AgAuGa2S4 (Pbam) by r²SCANh => static dielectric constant 8.5